Calculated properties

Br2 Cs1 Se4 Tc3 (P2_1/c, no. 14); r²SCAN+rVV10; electron mass 8° off the a-axis 0.87 m_0; m_e* at 8° from the ab-plane normal 1.4 m_0; electron effective mass along the b axis 33 m_0
O2 Si1 (Ibam, no. 72); r2SCAN; electron effective mass along the b axis 0.50 m_0; electron effective mass along [001] 0.52 m_0; a-axis electron effective mass 0.52 m_0 [observed: O2 Si1 (amorphous): electron mass 0.5 m_e (film, tunnelling effective mass, thermally grown thin oxide, Fowler-Nordheim tunnelling)]
Cl5 Fr2 Ni1 (P4/mmm, no. 123); r²SCAN+U+rVV10; electron mass m* in the basal (ab) plane 7.6 m_0
CsAlP2Se7 (C2); r²SCAN+rVV10; electron eff. mass (15° off the (100) normal) 0.30 m_0; electron effective mass along the b axis 0.84 m_0; electron mass 15° off the c-axis 3.3 m_0
Cs3 Ga1 Se3 (P2_1/c, no. 14); r²SCAN+rVV10; electron mass 10° off the c-axis 0.32 m_0; electron eff. mass (10° off the (100) normal) 0.33 m_0; electron effective mass along the b axis 0.35 m_0
Al1 F6 In1 Zn1 (Imma, no. 74); r2SCAN; a-axis electron effective mass 0.95 m_0; electron effective mass along the b axis 1.8 m_0; electron effective mass along [001] 2.6 m_0
C5H13NO (P2_1/c, no. 14); r²SCAN+rVV10; electron mass 5° off the c-axis 1.6 m_0; electron effective mass along the b axis 2.3 m_0; electron eff. mass (5° off the (100) normal) 24 m_0
F8 Fe1 Hg2 Rb1 (P-1, no. 2); r²SCAN+U; effective mass of electrons at an angle of 5° to [1−1−1] 0.57 m_0; effective mass of electrons at an angle of 20° to [110] 0.85 m_0; effective mass of electrons at an angle of 15° to [101] 0.87 m_0